Computed values

r2SCAN meta-GGA predicts that the Vac(Y)^0 defect (site 2 of 3) in monoclinic HfY5N6 (C2/m) (36-atom supercell) has a density of states within about 0.4 eV of the Fermi level of 0.027 states/eV per atom. r2SCAN meta-GGA predicts that monoclinic Sn3Y9PTe5 (C2) (widely separated impurity pair) has a density of states within about 0.4 eV of the Fermi level of 0.262 states/eV per atom. GGA-PBEsol gives a neutral Zr vacancy (site 1 of 3) in Zr5Ru6Al (Immm) (24-atom cell) a density of states within about 0.4 eV of the Fermi level of 0.545 states/eV per atom. r2SCAN meta-GGA gives the Sr(La) defect (10-fold site) in rhombohedral Ir2La3 (R-3) (5.56% Sr doping) a density of states within about 0.4 eV of the Fermi level of 0.725 states/eV per atom. r²SCAN+D3(BJ) predicts that hexagonal Zn6Ag5CuSr6 (P-62m) has a density of states within about 0.4 eV of the Fermi level of 0.601 states/eV per atom and an energy of mixing from SrAgZn and SrCuZn in the P-62m structure of -6.340 meV/atom. HSE06 hybrid DFT gives cubic SnZr3 (Pm-3m) a density of states within about 0.4 eV of the Fermi level of 0.874 states/eV per atom. HSE06 hybrid DFT gives the Vac(O)^0 defect in cubic SnSc3O (Pm-3m) (35-atom supercell) a density of states within about 0.4 eV of the Fermi level of 0.723 states/eV per atom. OFR2 predicts that tetragonal NiBa2O4 (I4/mmm) has a density of states within about 0.4 eV of the Fermi level of 1.069 states/eV per atom.